Calculated properties

α-cristobalite SiO$_2$(101) surface with 4.9 single silanol groups per nm², band of the C-C stretch of CH2 bonded to C and Si (mixed with the C-C stretch of CH3 bonded to C; one mode per cell) at the reacting site after the step O-H* + Si(nPr)(OMe)3 → O-Si(nPr)(OMe)2* + MeOH, supercell cross-section 1.6 nm²
functional: r2SCAN+rVV10
remark: not checked against measurements; the product may have lower forms
IR intensity per cell with the field normal to the surface: 0.5 km/mol